Calculated properties

* α-cristobalite SiO2(101) with 4.9 single silanols per nm², band of the Si-O stretch of O bonded to Hf and Si (mixed with the Hf-O stretch of O bonded to Hf and Si; one mode per cell) at the reacting site before the step O-HfCl2(OH)* + H2O → O-HfCl(OH)2* + HCl (earlier: HfCl4 binds at O-H and loses Cl as HCl, then H2O replaces the grafted group's Cl with OH, releasing HCl), 1.6 nm² cell: rev-vdW-DF2 (remark: such values missed their lab check in r2SCAN+rVV10) vibrational frequency in the harmonic approximation 983 cm⁻¹
* (2×2)-O/Ru(0001), 0.25 ML in hcp hollow sites, band of the C-H stretch of CH bonded to two C and Ru (10 modes per cell) at the reacting site after the step RuCp2 → Ru(C5H5)* + C5H5*, slab model with a cell area of 1.0 nm²: DFT-PBEsol (remark: such values missed their lab check in r2SCAN+rVV10; the product may have lower forms) harmonic vibrational frequency (intensity-weighted average) 3150 cm⁻¹
* β-Si₃N₄(0001) with surface densities of 6.0 nm⁻² for NH₂ and 6.0 nm⁻² for NH, band of the wag of NH2 bonded to Ru and Si (mixed with the twist of NH2 bonded to Ru and Si; one mode per cell) at the reacting site after the step Ru(chd)(CO)3 → Ru(chd)(CO)2* + CO (chd = 1,3-cyclohexadiene), slab model with a cell area of 1.5 nm²: rev-vdW-DF2 (remark: such values missed their lab check in r2SCAN+rVV10; the product may have lower forms) vibrational frequency in the harmonic approximation 947 cm⁻¹
* hydroxylated (1̄11) face of monoclinic-phase HfO₂ with singly coordinated OH at 2.3 nm⁻² and bridging OH at 2.3 nm⁻², band of the antisymmetric Hf-O stretch of O bonded to four Hf (one mode per cell) at the reacting site before the step (O)2HfCl2* + H2O → (O)2HfCl(OH)* + HCl (earlier: HfCl4 binds at O-H and loses Cl as HCl, then the grafted group loses Cl as HCl to another O-H), slab model with a cell area of 1.3 nm²: r2SCAN+rVV10 (remark: such values missed their lab check in r2SCAN+rVV10; less sure, as it couples to atoms that were held) vibrational frequency in the harmonic approximation 564 cm⁻¹, ω_harm (D in place of H) 564 cm⁻¹
* bixbyite indium(III) oxide, complex formed by N incorporated on the O sublattice and Sn incorporated on the In sublattice, charge 0, C1 symmetry, local vibrational mode: the only one: DFT-r2SCAN (remark: its lab check passed, but had no case like this) vibrational frequency in the harmonic approximation 711 cm⁻¹, harmonic LVM frequency (defect nitrogen as ¹⁵N instead of ¹⁴N) 691 cm⁻¹
* β-silicon carbide, complex formed by B incorporated on the Si sublattice and B incorporated on the Si sublattice, 3C polytype, charge -1, Cs symmetry, local vibrational mode: the 2nd highest of 4, mostly of atoms other than the defect's B and B, in a phonon gap: RPBE at r2SCAN's lattice (remark: its lab check passed, but had no case like this) vibrational frequency in the harmonic approximation 711 cm⁻¹
* hexagonal lanthana, complex formed by Si incorporated on the La sublattice and Sr incorporated on the La sublattice, charge 0, C1 but nearly Cs symmetry, local vibrational mode: the 2nd highest of 4: HSE06 at r2SCAN's lattice (remark: its lab check passed, but had no case like this) vibrational frequency in the harmonic approximation 862 cm⁻¹
* bare beta-Ga₂O₃ (010), band of the skeletal bend at Mo bonded to Cl and four O (mixed with the skeletal bend at Ga bonded to Cl and three O; one mode per cell) at the reacting site after the step MoO2Cl2 → MoO2Cl* + Cl*, slab model with a cell area of 1.4 nm²: rev-vdW-DF2 (remark: such values missed their lab check in r2SCAN+rVV10; other bonds also changed, which the equation doesn't show; the product may have lower forms; less sure, as it couples to atoms that were held) vibrational frequency in the harmonic approximation 435 cm⁻¹
* diamond-cubic germanium, complex formed by a substitutional As dopant and an interstitial O atom, at the measured lattice, charge +1, C1 symmetry, local vibrational mode: the highest of 2, an asymmetric Ge-O-Ge stretch: DFT-HSE06 harmonic vibrational frequency (64-site supercell, single k-point) 867 cm⁻¹
* H/Si(110) (H-capped everywhere but the reacting site), band of the antisymmetric Ge-Cl stretch of Cl bonded to Ge (2 modes per cell) at the reacting site after the step GeCl4(g) → GeCl3* + Cl* (at two bonded surface atoms (bare Si and bare Si)), slab model with a cell area of 1.3 nm²: DFT-PBEsol (remark: the product may have lower forms) harmonic vibrational frequency (intensity-weighted average) 388 cm⁻¹
* corundum (aluminum oxide), complex formed by C incorporated on the Al sublattice and Y incorporated on the Al sublattice, charge +2, C1 symmetry, local vibrational mode: the 3rd highest of 3, mostly of atoms other than the defect's C: HSE06 at r2SCAN's lattice (remark: its lab check passed, but had no case like this) vibrational frequency in the harmonic approximation 1090 cm⁻¹
* bare amorphous InGaZnO₄, band of the symmetric Zn-C stretch of CH3 bonded to two Zn (one mode per cell) at the reacting site after the step AlMe2* → AlMe* + Me* (earlier: AlMe3 monomer dissociates at its bond to Me), slab model with a cell area of 1.2 nm²: DFT-PBEsol (remark: such values missed their lab check in r2SCAN+rVV10; one small patch, and a learned potential made the glass; the product may have lower forms) vibrational frequency in the harmonic approximation 458 cm⁻¹